Calculated properties

| crystal | system | method | remark | Bader net charge on the adsorbed molecule or its fragments [e] | VL shift upon adsorption [eV] |
|---|---|---|---|---|---|
| Zr(NEtMe)4 adsorbed on hydroxylated β-Ga2O3(010), with 5.8 terminal OH and 5.8 bridging OH per nm² | coverage 0.49 per nm², intact | r2SCAN+rVV10 | at best metastable, as a reacted form is lower in r2SCAN+rVV10 | 0.10 | -0.09 |
| SiH2(NHtBu)2 adsorbed on bare β-Si3N4(0001) | associative (non-dissociative) adsorption at 0.67 nm⁻² | r2SCAN+rVV10 | partly dissociated, with a bond stretched by over 18%; the surface is metastable, as it has a lower form; at best metastable, as a reacted form is lower in r2SCAN+rVV10 | -0.01 | -1.06 |